Crystal & Space group & Case & Theory & Remark & Result \\
\hline
ordered inverse spinel zinc orthotitanate & - & Si$_{\mathrm{Zn}}$ (6-fold site), 1 out of 8 & r²SCAN & - & net μ$_{spin}$ per cell 2 μB; maximum local spin moment 0.672 μB \\
CaMg5Y4 & P4/mmm & neutral Y vacancy (8-fold site), 40-atom cell, from the pure elements & r²SCAN+D3(BJ) & doubtful: it includes the strain energy of another functional's geometry & defect formation energy 2.17 eV \\
Al$_5$Ru$_6$Ti & #65 & - & r²SCAN & - & formation energy from the elements -0.77 eV atom⁻¹ \\
Cu3Nb2O8 & P-1 & Rh substituting for Nb, 1 in 4 & PBEsol+DMFT & not the ground state; doubtful: the run may have ended in a false, metastable or unconverged electronic or spin state & highest long-lived on-site d-electron moment in the paramagnetic (PM) phase 0.891 μB \\
Ir$_3$Ti$_5$ & #193 & neutral N$_{\mathrm{i}}$, simulation box of 32 atoms & vdW-DF3-opt1 & - & N(E) within ~0.4 eV of E$_F$ 1.050 states/eV per atom \\
MgPt5Pd2 & I4/mmm & (100) surface, 3.9 Å film & r²SCAN+SOC & - & work function φ 5.08 eV \\
Sc$_3$Si$_5$ & #1 & neutral V$_{\mathrm{Si}}$ (8-fold site), simulation box of 32 atoms & LDA & - & N(E) within ~0.4 eV of E$_F$ 0.385 states/eV per atom \\
TaZr$_3$S$_8$ & #166 & neutral C$_{\mathrm{i}}$, simulation box of 24 atoms & HSE06+D3(BJ) & - & N(E) within ~0.4 eV of E$_F$ 0.209 states/eV per atom \\